First-principles data

At the r2SCAN on r2SCAN+rVV10 geometries level, intact adsorbed Sn(NMe2)4 on O(2×1)/Mo(110) with threefold-hollow adsorption at θ_O = 0.5 (coverage 0.89 × 10¹⁴ cm⁻²) shows a work function with the adsorbate present of 3.96 eV.
At the HSE06 on r2SCAN geometries level, an O atom (bonded to 2 In, 1 Ga and 1 Zn; 3.44 Å from the defect) at an O vacancy (charge +2; the missing O was bonded to 2 In and 1 Zn; nearest metals Zn at 2.0 Å, In at 2.4 Å, In at 2.6 Å, In at 3.1 Å and Zn at 3.1 Å) in In-Ga-Zn oxide (amorphous, 4:2:3 metal atomic ratio) (remark: such values missed their lab check; a learned potential made the glass) shows a ¹⁷O quadrupolar coupling constant C_Q of -2.71 MHz.
According to r2SCAN, shear displacement of 1/6[11-2] across the (111) slip plane in Cu [#225] (ε∥ = +2% (biaxial, in-plane, tension positive)) (remark: not checked against measurements) has an unstable SFE with out-of-plane relaxation only of 204 mJ/m², a normalised shear displacement at the peak of the γ-line, out-of-plane relaxation only of 0.53, an ideal shear strength (atoms relaxed only normal to the slip plane) of 4.07 GPa and a generalised stacking fault energy at complete slip, with relaxation restricted to the normal direction of 57.0 mJ/m².
According to r2SCAN, a Ga atom (bonded to 4 O; 2.76 Å from the defect) at interstitial H (charge -1; as H on metal; nearest metals Zn at 1.8 Å, Zn at 2.0 Å, Ga at 2.0 Å, Ga at 2.8 Å and Zn at 3.1 Å) in a-InGaZnO4 obtained at a quenching rate of 3 K ps⁻¹ (remark: such values missed their lab check; a learned potential made the glass; usually not the lowest form at this charge; the sign means little, as η is near 1) has a ⁷¹Ga NMR quadrupolar coupling parameter C_Q of 24.1 MHz and an EFG asymmetry parameter η of 0.98.
According to rev-vdW-DF2, substitutional S on one Si site 1.9 Å below the Si-terminated TaSi2(10-12) surface has a signed vertical distance of S above the clean slab's top atoms of -1.70 angstrom, a Δr(S) relative to the lattice site of 0.23 angstrom, a shortest S–Ta distance of 2.47 angstrom, a shortest S–Si distance of 2.53 angstrom, a net charge on sulfur (Bader partitioning) of -1.05 e and a maximum host-atom displacement Δr_max of 0.37 angstrom.
According to HISS, O-vacancy defect near the interface of an amorphous Al2O3 film on amorphous InGa3Zn2O8 (2.6 Å into the amorphous InGa3Zn2O8 from interface 1, total charge 0, reaction: the O vacancy + H2 → 2 H on its cations) (remark: one path at one site in one model; not checked against measurements) has a forward reaction barrier of 1.16 eV, a back-reaction barrier, Eb,rev of 1.47 eV and a ΔE = E_final − E_initial of -0.31 eV.
At the ωB97M-V//ωB97X-D3(BJ) level, SnCl(NH2)(g) dissociating to SnCl(g) and NH2(g) (remark: not checked against measurements) shows a D_0 of 3.25 eV.
According to LAK, La2BiO2 [#139] (geometry optimized at the r²SCAN level) has a ballistic conductance per unit area across the (001) plane of 0.00838 ×10¹⁵ S/m², a ballistic conductance per unit area across the (100) plane of 0.282 ×10¹⁵ S/m², a ballistic conductance per unit area across the (110) plane of 0.367 ×10¹⁵ S/m², a ballistic conductance per unit area across the (101) plane of 0.271 ×10¹⁵ S/m² and a ballistic conductance per unit area across the (111) plane of 0.359 ×10¹⁵ S/m².
According to rev-vdW-DF2, CH2NC(CH3)NCH on δ-Ni2Si(100), Ni-terminated, in the b < a < c axis setting has a net adsorbate charge (Bader partitioning of the electron density) of -0.86 e, a change in work function due to adsorption of one adsorbate per 1.05 nm² of -1.14 eV and a harmonic ν_max of the adsorbate of 3052 cm-1.
According to r2SCAN+rVV10, the reaction OH* + aniline → NHPh* + H2O (surface group's replacement) on β-Ga2O3(010), hydroxylated, terminal OH 5.8 nm⁻², bridging OH 5.8 nm⁻² (slab model with a 1.37 nm² lateral cell) (remark: not checked against measurements) has a pre-reaction adsorption energy, negative when bound of -1.35 eV, a reaction energy with both reactants and products at infinite separation of 0.22 eV, a ΔE_rxn from the separated reactants to the separated products, at the most favourable site found of 0.15 eV, an E(adsorbed products) − E(separated reactants), before desorption of -0.38 eV and an energy cost of desorbing the gaseous product from the surface of 0.60 eV.
At the r2SCAN+rVV10 level, single W atom on freestanding 1H-MoTe2 monolayer with one Te vacancy in the top Te layer (remark: not checked against measurements; from below, a trap on the path costs more to leave; assumes that the spin changes freely) shows an Ea for penetration of the sheet from above, from the landing site of 4.52 eV and a ΔE‡ for upward passage through the sheet, relative to the landing site on the lower face of 0.12 eV.
At the ωB97M-V/C-PCM//B3LYP-D4 level, the aqueous cleavage of the Si-F bond of Si(OSiH3)3-F (a cluster model of fluorinated SiO2) by acid hydrolysis with H3O⁺ (explicit solvation by 3 further H2O, 1 mol dm⁻³ etchant, by an associative mechanism) (remark: this method missed its lab check; the change with temperature is unreliable; probably too high, as the hydronium must stay beside the bond) shows a log10(k_Eyring/s⁻¹) per bond at 80 °C with 1 mol/L etchant of -6.7 and a log10(k_Eyring/s⁻¹) per bond at 160 °C with 1 mol/L etchant of -5.1.
At the dielectric-dependent range-separated hybrid r2SCAN level, Re_Mo defect in a free-standing 2H-MoS2 monolayer (remark: a charge is only barely stable) shows a most stable charge state for EF at midgap of 1 e, a largest stable q (signed) of 1 e and a lower limit of the stable charge-state range of -1 e.
According to r2SCAN-D4/SMD//B3LYP-D4, the solution-phase reaction Si(CH3)(OSiH3)3 + NH3 → Si(CH3)(NH2)(OSiH3)2 + SiH3(OH) (solvent: water) (pure water as a continuum only, non-dissociated solutes at 1 mol/L) (remark: checked against only a few measurements) has a reaction Gibbs energy ΔrG at 25 °C of 56.4 kJ/mol.
According to r2SCAN+rVV10, polar orthorhombic (Pca21) HfO2 with Al on 6.25% of the cation sites and F on 3.12% of the anion sites (stress-free, one quasi-random Hf30Al2O62F2 cell, uniform polarization reversal through the tetragonal structure) (remark: the tetragonal structure is distorted) has an average anion displacement during polarization switching, measured against the cations of 0.517 angstrom and an effective anion charge averaged over the switching path of -1.88 e.
According to PBE0-D3(BJ), the gas-phase reaction TeCl2 + NH3 → TeCl(NH2) + HCl has a magnitude of the imaginary frequency at the transition state of 242 cm-1, a breaking N-H bond length in the transition state of 1.481 angstrom, a breaking Te-Cl bond length in the transition state of 3.140 angstrom, an interatomic distance between chlorine and hydrogen in the transition state, for the bond that forms of 1.419 angstrom and an interatomic distance between tellurium and nitrogen in the transition state, for the bond that forms of 2.048 angstrom.